Computed values

According to r2SCAN on HSE06 geometries, the Ga_Al-Ge_Al associate in wurtzite AlN (space group #186) (charge 0, spin 1/2, about Cs symmetry, nucleus: Al with 4 N at 1.89 to 1.91 Å, 2.93 Å from the atom with the most spin, mean of 2 alike) (remark: this charge is never the stable one) has a quadrupole coupling constant C_Q(²⁷Al) of -1.71 MHz and a N↑ − N↓ in the atom's Voronoi cell of 0.026 electrons.